Formula & Symmetry & System & Theory & Result \\
\hline
Zr2CoNi & P21/m & at 4 GPa & DFT (r2SCAN) & maximum first-shell bond length around zirconium 2.776 angstrom; dilatation ΔV/V -2.521 % \\
ZrMo$_{2}$O$_{8}$ (zirconium molybdate) & #15 & uniaxial strain ε = -0.75% along [001] & DFT (r2SCAN) & maximum first-shell bond length around zirconium 2.295 angstrom; mean transverse normal strain 0.188 % \\
ZrTi3N2 & Imma & at 2 GPa & DFT (r2SCAN) & maximum first-shell bond length around zirconium 2.230 angstrom; dilatation ΔV/V -0.966 % \\